DFT results

GaSb₃Se₄Te₂, neutral antisite Sb on the Te sublattice (site 2 of 2) in a sheet, 20-atom supercell | GGA-PBE (remark: doubtful: the moment doesn't fit the electron count, so bands are partly filled on this k-mesh) | net magnetic moment of the simulation cell (spin only) 0.556 Bohr magnetons | maximum spin magnetic moment on a single atom 0.097 Bohr magnetons